evGW@r2SCAN predicts that C18H18Br2N2O2 in P-1 (external pressure of 1 GPa) has a theoretical energy band gap of 6.12 eV.
HSE06@PBE gives HfGeSi2O8 in P3 a theoretical energy band gap of 6.43 eV.
HSE06 predicts that GdCuOSe in P4/nmm has a theoretical energy band gap of 2.34 eV.
HSE12s gives ZrMnZn3Hg in R3m a theoretical energy band gap of 0.00 eV.